Simulation summary

Si dangling-bond defect (nearest neighbors: two O, one Si) near the Si0.75Ge0.25(110)/SiO2 interface with the Si0.75Ge0.25 epitaxially strained to Si, 1.4 Å into the amorphous SiO2 from interface 1, total charge +1, reaction: Si-H → bare Si + H in a nearby bond / r2SCAN meta-GGA (remark: one path at one site in one model; only H's modes are counted; the same calculation in HSE06 missed its lab check) / zero-point vibrational energy (ZPVE) correction to the forward barrier height, with H: -0.102 eV / zero-point correction to the forward migration or reaction barrier for ²H: -0.072 eV / ΔZPE of the reverse barrier with hydrogen: -0.080 eV / ΔZPE of the reverse barrier with deuterium: -0.056 eV / zero-point energy correction to the reaction energy, with hydrogen: -0.023 eV / ZPE(final state) − ZPE(initial state), D isotope: -0.016 eV
O-vacancy defect near the interface of an amorphous HfO2 film on amorphous InGaZnO4, 6.3 Å into the amorphous InGaZnO4 from interface 1, total charge +1, reaction: H in the O vacancy → the vacancy + H on a nearby anion / r2SCAN meta-GGA (remark: one path at one site in one model; only H's modes are counted; not checked against measurements) / zero-point vibrational energy (ZPVE) correction to the forward barrier height, with H: -0.070 eV / zero-point correction to the forward migration or reaction barrier for ²H: -0.050 eV / ΔZPE of the reverse barrier with hydrogen: -0.193 eV / ΔZPE of the reverse barrier with deuterium: -0.137 eV / zero-point energy correction to the reaction energy, with hydrogen: 0.123 eV / ZPE(final state) − ZPE(initial state), D isotope: 0.087 eV
a C dangling bond (backed by three Si) near the interface of SiO2 on the polar faces of 4H-SiC, 0.8 Å into the 4H-SiC from interface 2, the C face, (000-1), of 4H-SiC against SiO2, total charge 0, reaction: among the atoms of C• + HCl, a step that breaks Cl-H and forms Si-Cl and O-H / r2SCAN meta-GGA (remark: one path at one site in one model; a more direct path may be much lower; only H's modes are counted; not checked against measurements) / zero-point vibrational energy (ZPVE) correction to the forward barrier height, with H: -0.048 eV / zero-point correction to the forward migration or reaction barrier for ²H: -0.034 eV / ΔZPE of the reverse barrier with hydrogen: -0.134 eV / ΔZPE of the reverse barrier with deuterium: -0.095 eV / zero-point energy correction to the reaction energy, with hydrogen: 0.086 eV / ZPE(final state) − ZPE(initial state), D isotope: 0.061 eV
regular In–O bond near the a-SiO2/a-InGaZnO4 interface (model 2), 0.2 Å into the amorphous SiO2 from interface 2, total charge 0, reaction: In-O + H2O → In-OH + H-O / r2SCAN meta-GGA (remark: one path at one site in one model; the bonds that change differ from those named; the reactants have a lower arrangement; only H's modes are counted, with one too many at the saddle; not checked against measurements) / zero-point vibrational energy (ZPVE) correction to the forward barrier height, with H: -0.019 eV / zero-point correction to the forward migration or reaction barrier for ²H: -0.014 eV / ΔZPE of the reverse barrier with hydrogen: -0.026 eV / ΔZPE of the reverse barrier with deuterium: -0.018 eV / zero-point energy correction to the reaction energy, with hydrogen: 0.006 eV / ZPE(final state) − ZPE(initial state), D isotope: 0.005 eV
O-vacancy defect near the interface of an amorphous Al2O3 film on amorphous In3GaZn2O8, 6.7 Å into the amorphous In3GaZn2O8 from interface 2, total charge +2, reaction: H in the O vacancy + H on a nearby anion → the vacancy + H2 / r2SCAN meta-GGA (remark: one path at one site in one model; the end differs between HSE06 and r2SCAN; only H's modes are counted; not checked against measurements) / zero-point vibrational energy (ZPVE) correction to the forward barrier height, with H: -0.110 eV / zero-point correction to the forward migration or reaction barrier for ²H: -0.078 eV / ΔZPE of the reverse barrier with hydrogen: -0.092 eV / ΔZPE of the reverse barrier with deuterium: -0.065 eV / zero-point energy correction to the reaction energy, with hydrogen: -0.018 eV / ZPE(final state) − ZPE(initial state), D isotope: -0.013 eV
a Ga dangling bond (backed by two As and one O) near the interface of Al2O3 on cation-terminated In0.5Ga0.5As(001), 0.5 Å into the In0.5Ga0.5As from interface 2, the lower cation-terminated (001) face of In0.5Ga0.5As against Al2O3, total charge 0, reaction: Ga-H + H′2 → Ga-H′ + HH′ / r2SCAN meta-GGA (remark: one path at one site in one model; the reactants have a lower arrangement; only H's modes are counted; not checked against measurements) / zero-point vibrational energy (ZPVE) correction to the forward barrier height, with H: 0.010 eV / zero-point correction to the forward migration or reaction barrier for ²H: 0.007 eV / ΔZPE of the reverse barrier with hydrogen: -0.047 eV / ΔZPE of the reverse barrier with deuterium: -0.033 eV / zero-point energy correction to the reaction energy, with hydrogen: 0.056 eV / ZPE(final state) − ZPE(initial state), D isotope: 0.040 eV
a Ga dangling bond (backed by three N) near the interface of SiO2 on the polar faces of GaN, 0.7 Å into the GaN from interface 1, the Ga face, (0001), of GaN against SiO2, total charge 0, reaction: among the atoms of Ga• + HCl, a step that breaks O-H and forms Ga-Cl / r2SCAN meta-GGA (remark: one path at one site in one model; a more direct path may be much lower; a doubtful saddle; no saddle lies above both ends; the products have a lower arrangement; only H's modes are counted; not checked against measurements) / zero-point vibrational energy (ZPVE) correction to the forward barrier height, with H: -0.202 eV / zero-point correction to the forward migration or reaction barrier for ²H: -0.143 eV / ΔZPE of the reverse barrier with hydrogen: 0.000 eV / ΔZPE of the reverse barrier with deuterium: 0.000 eV / zero-point energy correction to the reaction energy, with hydrogen: -0.202 eV / ZPE(final state) − ZPE(initial state), D isotope: -0.143 eV
twofold-coordinated N with a dangling bond (bonded to two Si) near the Si3N4/Si(001) interface, 3.1 Å into the amorphous Si3N4 from interface 1, total charge 0, reaction: N• + H2 → N-H + H / r2SCAN meta-GGA (remark: one path at one site in one model; the reactants have a lower arrangement; the products have a lower arrangement; only H's modes are counted; not checked against measurements) / zero-point vibrational energy (ZPVE) correction to the forward barrier height, with H: -0.148 eV / zero-point correction to the forward migration or reaction barrier for ²H: -0.105 eV / ΔZPE of the reverse barrier with hydrogen: -0.092 eV / ΔZPE of the reverse barrier with deuterium: -0.065 eV / zero-point energy correction to the reaction energy, with hydrogen: -0.056 eV / ZPE(final state) − ZPE(initial state), D isotope: -0.040 eV
regular O site near the interface between amorphous InGaZn4O7 and amorphous Al2O3 on top of it, 2.1 Å into the amorphous Al2O3 from interface 2, total charge +1, reaction: O-H → H on another O, sought towards the channel's middle / r2SCAN meta-GGA (remark: one path at one site in one model; the products have a lower arrangement; only H's modes are counted; not checked against measurements) / zero-point vibrational energy (ZPVE) correction to the forward barrier height, with H: -0.132 eV / zero-point correction to the forward migration or reaction barrier for ²H: -0.093 eV / ΔZPE of the reverse barrier with hydrogen: -0.138 eV / ΔZPE of the reverse barrier with deuterium: -0.098 eV / zero-point energy correction to the reaction energy, with hydrogen: 0.007 eV / ZPE(final state) − ZPE(initial state), D isotope: 0.005 eV
near-interface Si dangling bond (back bonds: 2 Si, 1 O) in SiO2 on Si(001), 1.2 Å into the Si from interface 1, total charge -1, reaction: Si-H → H in one of that atom's back bonds / r2SCAN meta-GGA (remark: one path at one site in one model; a carrier stays in the bands, so the reacting atoms have another charge; only H's modes are counted; the same calculation in HSE06 missed its lab check) / zero-point vibrational energy (ZPVE) correction to the forward barrier height, with H: -0.059 eV / zero-point correction to the forward migration or reaction barrier for ²H: -0.042 eV / ΔZPE of the reverse barrier with hydrogen: -0.038 eV / ΔZPE of the reverse barrier with deuterium: -0.027 eV / zero-point energy correction to the reaction energy, with hydrogen: -0.021 eV / ZPE(final state) − ZPE(initial state), D isotope: -0.015 eV
undercoordinated In with one dangling bond, two bonds to P and one to O near the interface of Al2O3-capped, In-terminated InP(001), 0.5 Å into the InP from interface 1, the upper cation-terminated (001) face of InP against Al2O3, total charge +1, reaction: In-H + H in a bond of the channel → bare In + H2 / r2SCAN meta-GGA (remark: one path at one site in one model; the bonds that change differ from those named; an end point may not be fully relaxed; the path dips below its start; only H's modes are counted; not checked against measurements) / zero-point vibrational energy (ZPVE) correction to the forward barrier height, with H: -0.115 eV / zero-point correction to the forward migration or reaction barrier for ²H: -0.081 eV / ΔZPE of the reverse barrier with hydrogen: -0.069 eV / ΔZPE of the reverse barrier with deuterium: -0.048 eV / zero-point energy correction to the reaction energy, with hydrogen: -0.046 eV / ZPE(final state) − ZPE(initial state), D isotope: -0.033 eV
a regular O atom near the interface of amorphous HfO2 on amorphous In3GaZn2O8, 2.1 Å into the amorphous HfO2 from interface 2, total charge +1, reaction: O-H → H on another O, sought towards the channel's middle / r2SCAN meta-GGA (remark: one path at one site in one model; the start is hardly a minimum; only H's modes are counted, with one too many at the saddle; not checked against measurements) / zero-point vibrational energy (ZPVE) correction to the forward barrier height, with H: -0.078 eV / zero-point correction to the forward migration or reaction barrier for ²H: -0.055 eV / ΔZPE of the reverse barrier with hydrogen: -0.093 eV / ΔZPE of the reverse barrier with deuterium: -0.066 eV / zero-point energy correction to the reaction energy, with hydrogen: 0.016 eV / ZPE(final state) − ZPE(initial state), D isotope: 0.011 eV
undercoordinated As with one dangling bond, two bonds to Ga and one to Al near the interface of Al2O3-capped, As-terminated GaAs(001), 1.0 Å into the GaAs from interface 2, the lower As-terminated (001) face of GaAs against Al2O3, total charge 0, reaction: As• + H2 → As-H + H / r2SCAN meta-GGA (remark: one path at one site in one model; the released atom ends up bonded, not free; only H's modes are counted, with one too many at the saddle; not checked against measurements) / zero-point vibrational energy (ZPVE) correction to the forward barrier height, with H: -0.058 eV / zero-point correction to the forward migration or reaction barrier for ²H: -0.041 eV / ΔZPE of the reverse barrier with hydrogen: -0.053 eV / ΔZPE of the reverse barrier with deuterium: -0.038 eV / zero-point energy correction to the reaction energy, with hydrogen: -0.005 eV / ZPE(final state) − ZPE(initial state), D isotope: -0.004 eV
a Ge dangling bond (backed by two Si and one Ge) near the interface of SiO2 on relaxed Si0.5Ge0.5(001), 1.4 Å into the Si0.5Ge0.5 from interface 1, total charge 0, reaction: Ge• + H2 → Ge-H + H / r2SCAN meta-GGA (remark: one path at one site in one model; the released atom ends up bonded, not free; only H's modes are counted; the same calculation in HSE06 missed its lab check) / zero-point vibrational energy (ZPVE) correction to the forward barrier height, with H: -0.151 eV / zero-point correction to the forward migration or reaction barrier for ²H: -0.107 eV / ΔZPE of the reverse barrier with hydrogen: -0.186 eV / ΔZPE of the reverse barrier with deuterium: -0.131 eV / zero-point energy correction to the reaction energy, with hydrogen: 0.035 eV / ZPE(final state) − ZPE(initial state), D isotope: 0.025 eV
vacant O site near the interface of amorphous Al2O3 on bixbyite-phase In2O3(001), 4.7 Å into the bixbyite In2O3 from interface 1, total charge 0, reaction: the O vacancy + H2 → 2 H on its cations / r2SCAN meta-GGA (remark: one path at one site in one model; an end point may not be fully relaxed; only H's modes are counted; not checked against measurements) / zero-point vibrational energy (ZPVE) correction to the forward barrier height, with H: -0.139 eV / zero-point correction to the forward migration or reaction barrier for ²H: -0.098 eV / ΔZPE of the reverse barrier with hydrogen: -0.077 eV / ΔZPE of the reverse barrier with deuterium: -0.054 eV / zero-point energy correction to the reaction energy, with hydrogen: -0.062 eV / ZPE(final state) − ZPE(initial state), D isotope: -0.044 eV
a regular Ge-Ge bond near the interface of GeO2 on Ge(001), 1.1 Å into the Ge from interface 1, total charge 0, reaction: among the atoms of Ge-Ge + NH3, a step that breaks Ge-Ge, Ge-Ge, Ge-N and N-H and forms Ge-H, Ge-N and Ge-H / r2SCAN meta-GGA (remark: one path at one site in one model; a more direct path may be much lower; only H's modes are counted; not checked against measurements) / zero-point vibrational energy (ZPVE) correction to the forward barrier height, with H: -0.210 eV / zero-point correction to the forward migration or reaction barrier for ²H: -0.149 eV / ΔZPE of the reverse barrier with hydrogen: -0.046 eV / ΔZPE of the reverse barrier with deuterium: -0.032 eV / zero-point energy correction to the reaction energy, with hydrogen: -0.165 eV / ZPE(final state) − ZPE(initial state), D isotope: -0.117 eV
N dangling bond (backed by two Si) near the interface of Si3N4 on the polar faces of GaN, 4.8 Å into the amorphous Si3N4 from interface 2, the N face, (000-1), of GaN against Si3N4, total charge 0, reaction: N-H + H′2 → N-H′ + HH′ / r2SCAN meta-GGA (remark: one path at one site in one model; more than one step, with one saddle converged; only H's modes are counted; not checked against measurements) / zero-point vibrational energy (ZPVE) correction to the forward barrier height, with H: -0.098 eV / zero-point correction to the forward migration or reaction barrier for ²H: -0.070 eV / ΔZPE of the reverse barrier with hydrogen: -0.098 eV / ΔZPE of the reverse barrier with deuterium: -0.069 eV / zero-point energy correction to the reaction energy, with hydrogen: 0.000 eV / ZPE(final state) − ZPE(initial state), D isotope: 0.000 eV
a Si dangling bond (backed by three Si) near the interface of Al2O3 on Si(001), 0.9 Å into the Si from interface 1, the upper (001) face of Si against Al2O3, total charge 0, reaction: Si• + H2 → Si-H + H / r2SCAN meta-GGA (remark: one path at one site in one model; the bonds that change differ from those named; the released atom ends up bonded, not free; only H's modes are counted; the same calculation in HSE06 missed its lab check) / zero-point vibrational energy (ZPVE) correction to the forward barrier height, with H: -0.112 eV / zero-point correction to the forward migration or reaction barrier for ²H: -0.079 eV / ΔZPE of the reverse barrier with hydrogen: -0.162 eV / ΔZPE of the reverse barrier with deuterium: -0.114 eV / zero-point energy correction to the reaction energy, with hydrogen: 0.050 eV / ZPE(final state) − ZPE(initial state), D isotope: 0.035 eV
O vacancy near the interface of La-doped HfO2/SiO2 on Si(001), 0.2 Å into the amorphous HfO2 from interface 2, the first interface of SiO2 with HfO2, total charge 0, reaction: the O vacancy + H2 → 2 H on its cations / r2SCAN meta-GGA (remark: one path at one site in one model; the bonds that change differ from those named; only H's modes are counted; not checked against measurements) / zero-point vibrational energy (ZPVE) correction to the forward barrier height, with H: -0.113 eV / zero-point correction to the forward migration or reaction barrier for ²H: -0.080 eV / ΔZPE of the reverse barrier with hydrogen: -0.134 eV / ΔZPE of the reverse barrier with deuterium: -0.095 eV / zero-point energy correction to the reaction energy, with hydrogen: 0.021 eV / ZPE(final state) − ZPE(initial state), D isotope: 0.015 eV
O-vacancy defect near the interface of an amorphous Al2O3 film on amorphous InGa3Zn2O8, 1.1 Å into the amorphous InGa3Zn2O8 from interface 1, total charge +1, reaction: H in the O vacancy → the vacancy + H on a nearby anion / r2SCAN meta-GGA (remark: one path at one site in one model; only H's modes are counted; not checked against measurements) / zero-point vibrational energy (ZPVE) correction to the forward barrier height, with H: -0.055 eV / zero-point correction to the forward migration or reaction barrier for ²H: -0.039 eV / ΔZPE of the reverse barrier with hydrogen: -0.178 eV / ΔZPE of the reverse barrier with deuterium: -0.126 eV / zero-point energy correction to the reaction energy, with hydrogen: 0.123 eV / ZPE(final state) − ZPE(initial state), D isotope: 0.087 eV
Si dangling orbital (•Si≡Ge2O) in the near-interface region of HfO2/SiO2 on (001)-oriented Si0.75Ge0.25 strained to the Si lattice, 0.4 Å into the Si0.75Ge0.25 from interface 4, the lower (001) face of Si0.75Ge0.25 against SiO2, total charge -1, reaction: Si-H → bare Si + H in a nearby bond / r2SCAN meta-GGA (remark: one path at one site in one model; the bonds that change differ from those named; only H's modes are counted; the same calculation in HSE06 missed its lab check) / zero-point vibrational energy (ZPVE) correction to the forward barrier height, with H: -0.103 eV / zero-point correction to the forward migration or reaction barrier for ²H: -0.073 eV / ΔZPE of the reverse barrier with hydrogen: -0.108 eV / ΔZPE of the reverse barrier with deuterium: -0.077 eV / zero-point energy correction to the reaction energy, with hydrogen: 0.005 eV / ZPE(final state) − ZPE(initial state), D isotope: 0.004 eV
an O vacancy near the interface of amorphous Al2O3 on amorphous SiO2, 2.1 Å into the amorphous Al2O3 from interface 1, total charge +1, reaction: H in the O vacancy → the vacancy + H on a nearby anion / r2SCAN meta-GGA (remark: one path at one site in one model; the products have a lower arrangement; only H's modes are counted; not checked against measurements) / zero-point vibrational energy (ZPVE) correction to the forward barrier height, with H: -0.068 eV / zero-point correction to the forward migration or reaction barrier for ²H: -0.048 eV / ΔZPE of the reverse barrier with hydrogen: -0.142 eV / ΔZPE of the reverse barrier with deuterium: -0.101 eV / zero-point energy correction to the reaction energy, with hydrogen: 0.075 eV / ZPE(final state) − ZPE(initial state), D isotope: 0.053 eV
regular network Al-O bond near the interface of a-Al2O3 with an a-HfO2 overlayer, 0.3 Å into the amorphous Al2O3 from interface 2, total charge 0, reaction: among the atoms of Al-O + H2, a step that breaks H-H and forms Hf-H, Hf-H and O-H / r2SCAN meta-GGA (remark: one path at one site in one model; a more direct path may be much lower; only H's modes are counted; not checked against measurements) / zero-point vibrational energy (ZPVE) correction to the forward barrier height, with H: -0.039 eV / zero-point correction to the forward migration or reaction barrier for ²H: -0.027 eV / ΔZPE of the reverse barrier with hydrogen: -0.121 eV / ΔZPE of the reverse barrier with deuterium: -0.086 eV / zero-point energy correction to the reaction energy, with hydrogen: 0.083 eV / ZPE(final state) − ZPE(initial state), D isotope: 0.058 eV
regular Hf-O bond near the interface of monoclinic HfO2(001) on amorphous SiO2, 0.3 Å into the monoclinic HfO2 from interface 1, total charge 0, reaction: Hf-O + HF → Hf-F + H-O / r2SCAN meta-GGA (remark: one path at one site in one model; the bonds that change differ from those named; only H's modes are counted, with one too many at the saddle; not checked against measurements) / zero-point vibrational energy (ZPVE) correction to the forward barrier height, with H: -0.124 eV / zero-point correction to the forward migration or reaction barrier for ²H: -0.088 eV / ΔZPE of the reverse barrier with hydrogen: -0.138 eV / ΔZPE of the reverse barrier with deuterium: -0.098 eV / zero-point energy correction to the reaction energy, with hydrogen: 0.014 eV / ZPE(final state) − ZPE(initial state), D isotope: 0.010 eV
a regular Hf-O bond near the interface of amorphous HfO2 on monolayer MoS2, 2.1 Å into the amorphous HfO2 from interface 1, total charge 0, reaction: Hf-O + H2 → Hf-H + H-O / r2SCAN+rVV10 (remark: one path at one site in one model; only H's modes are counted; not checked against measurements) / zero-point vibrational energy (ZPVE) correction to the forward barrier height, with H: -0.057 eV / zero-point correction to the forward migration or reaction barrier for ²H: -0.040 eV / ΔZPE of the reverse barrier with hydrogen: -0.095 eV / ΔZPE of the reverse barrier with deuterium: -0.067 eV / zero-point energy correction to the reaction energy, with hydrogen: 0.038 eV / ZPE(final state) − ZPE(initial state), D isotope: 0.027 eV
vacant oxygen site near the boundary between (11-20)-oriented ZnO and its amorphous Al2O3 overlayer, 1.7 Å into the amorphous Al2O3 from interface 1, total charge +1, reaction: H in the O vacancy → the vacancy + H on a nearby anion / r2SCAN meta-GGA (remark: one path at one site in one model; only H's modes are counted; not checked against measurements) / zero-point vibrational energy (ZPVE) correction to the forward barrier height, with H: -0.059 eV / zero-point correction to the forward migration or reaction barrier for ²H: -0.042 eV / ΔZPE of the reverse barrier with hydrogen: -0.152 eV / ΔZPE of the reverse barrier with deuterium: -0.107 eV / zero-point energy correction to the reaction energy, with hydrogen: 0.092 eV / ZPE(final state) − ZPE(initial state), D isotope: 0.065 eV
regular O site near the interface between amorphous InGaZn4O7 and amorphous HfO2 on top of it, 6.7 Å into the amorphous InGaZn4O7 from interface 1, total charge +1, reaction: O-H → H on another O, sought towards the channel's middle / r2SCAN meta-GGA (remark: one path at one site in one model; the start is hardly a minimum; only H's modes are counted, with one too many at the saddle; not checked against measurements) / zero-point vibrational energy (ZPVE) correction to the forward barrier height, with H: -0.061 eV / zero-point correction to the forward migration or reaction barrier for ²H: -0.043 eV / ΔZPE of the reverse barrier with hydrogen: -0.090 eV / ΔZPE of the reverse barrier with deuterium: -0.063 eV / zero-point energy correction to the reaction energy, with hydrogen: 0.029 eV / ZPE(final state) − ZPE(initial state), D isotope: 0.020 eV
O-vacancy defect near the interface of an amorphous HfO2 film on amorphous In2O3, 6.5 Å into the amorphous In2O3 from interface 2, total charge 0, reaction: the O vacancy + H2 → 2 H on its cations / r2SCAN meta-GGA (remark: one path at one site in one model; only H's modes are counted; not checked against measurements) / zero-point vibrational energy (ZPVE) correction to the forward barrier height, with H: -0.130 eV / zero-point correction to the forward migration or reaction barrier for ²H: -0.092 eV / ΔZPE of the reverse barrier with hydrogen: -0.096 eV / ΔZPE of the reverse barrier with deuterium: -0.068 eV / zero-point energy correction to the reaction energy, with hydrogen: -0.034 eV / ZPE(final state) − ZPE(initial state), D isotope: -0.024 eV
twofold-coordinated N with a dangling bond (bonded to two Si) near the Si2N2O/Si(001) interface, 4.7 Å into the amorphous Si2N2O from interface 2, total charge 0, reaction: N-H + H′2 → N-H′ + HH′ / r2SCAN meta-GGA (remark: one path at one site in one model; only H's modes are counted; not checked against measurements) / zero-point vibrational energy (ZPVE) correction to the forward barrier height, with H: -0.079 eV / zero-point correction to the forward migration or reaction barrier for ²H: -0.056 eV / ΔZPE of the reverse barrier with hydrogen: -0.081 eV / ΔZPE of the reverse barrier with deuterium: -0.057 eV / zero-point energy correction to the reaction energy, with hydrogen: 0.002 eV / ZPE(final state) − ZPE(initial state), D isotope: 0.001 eV
undercoordinated In with one dangling bond, two bonds to As and one to O near the interface of HfO2-capped, In-terminated InAs(001), 0.3 Å into the InAs from interface 1, the upper cation-terminated (001) face of InAs against HfO2, total charge 0, reaction: In• + H2 → In-H + H / r2SCAN meta-GGA (remark: one path at one site in one model; the released atom ends up bonded, not free; an end point may not be fully relaxed; the path dips below its end; only H's modes are counted; not checked against measurements) / zero-point vibrational energy (ZPVE) correction to the forward barrier height, with H: -0.125 eV / zero-point correction to the forward migration or reaction barrier for ²H: -0.089 eV / ΔZPE of the reverse barrier with hydrogen: -0.060 eV / ΔZPE of the reverse barrier with deuterium: -0.042 eV / zero-point energy correction to the reaction energy, with hydrogen: -0.066 eV / ZPE(final state) − ZPE(initial state), D isotope: -0.046 eV
threefold-coordinated Ga atom with one dangling bond and three N neighbours, near the interface between SiO2 and the polar faces of Al0.25Ga0.75N, 0.6 Å into the Al0.25Ga0.75N from interface 1, the metal face, (0001), of Al0.25Ga0.75N against SiO2, total charge 0, reaction: among the atoms of Ga• + HF, a step that breaks O-H and forms O-H / r2SCAN meta-GGA (remark: one path at one site in one model; a more direct path may be much lower; more than one step, with one saddle converged; the reactants have a lower arrangement; only H's modes are counted; not checked against measurements) / zero-point vibrational energy (ZPVE) correction to the forward barrier height, with H: -0.191 eV / zero-point correction to the forward migration or reaction barrier for ²H: -0.135 eV / ΔZPE of the reverse barrier with hydrogen: -0.199 eV / ΔZPE of the reverse barrier with deuterium: -0.141 eV / zero-point energy correction to the reaction energy, with hydrogen: 0.007 eV / ZPE(final state) − ZPE(initial state), D isotope: 0.005 eV
threefold-coordinated Si atom with one dangling bond and three N neighbours, near the interface between Si3N4 and the polar faces of Al0.25Ga0.75N, 1.0 Å into the amorphous Si3N4 from interface 2, the N face, (000-1), of Al0.25Ga0.75N against Si3N4, total charge 0, reaction: Si• + H2O → Si-OH + H / r2SCAN meta-GGA (remark: one path at one site in one model; the released atom ends up bonded, not free; only H's modes are counted; not checked against measurements) / zero-point vibrational energy (ZPVE) correction to the forward barrier height, with H: -0.167 eV / zero-point correction to the forward migration or reaction barrier for ²H: -0.118 eV / ΔZPE of the reverse barrier with hydrogen: -0.090 eV / ΔZPE of the reverse barrier with deuterium: -0.063 eV / zero-point energy correction to the reaction energy, with hydrogen: -0.078 eV / ZPE(final state) − ZPE(initial state), D isotope: -0.055 eV